formula & symmetry & case & method & remark & principal ⁶⁹Ga hyperfine value (smallest in size) [MHz] & principal ⁶⁹Ga hyperfine value (middle in size) [MHz] & principal ⁶⁹Ga hyperfine value (largest in size) [MHz] \\
\hline
wurtzite GaN & - & H(i)-Sn(Ga) complex, charge +1, spin 1/2, about Cs symmetry, nucleus: Ga with 4 N at 1.93 to 1.97 Å, 3.2 Å from the atom with the most spin & HSE06 & this charge is never the stable one; the isotropic part lacks core polarization & -12.3 & -13.0 & -14.7 \\
β-Ga2O3 & - & Ir(Ga) center, charge +2, spin 1, on the Ga site with 6 O at a mean 2.00 Å, about Cs symmetry, nucleus: Ga with 4 O at 1.81 to 1.94 Å, 3.39 Å from the atom with the most spin & HSE06 & the isotropic part lacks core polarization & 3.79 & 3.83 & 9.60 \\
zinc-blende GaP & - & Mg(Ga)-Mg(Ga) complex, charge -1, spin 1/2, about C2v symmetry, nucleus: Ga with 4 P at 2.33 to 2.37 Å, 4.47 Å from the atom with the most spin, mean of 4 alike & HSE06 & probably depends on the cell's size; the isotropic part lacks core polarization & -18.5 & -19.5 & -20.7 \\
zinc-blende GaAs & F-43m & Pd(Ga) center, charge 0, spin 3/2, about Td symmetry, nucleus: Ga with 4 As at 2.45 Å, 6.94 Å from the atom with the most spin, mean of 12 alike & HSE06 & the ground state is unsure; the isotropic part lacks core polarization & -2.54 & -2.67 & -2.81 \\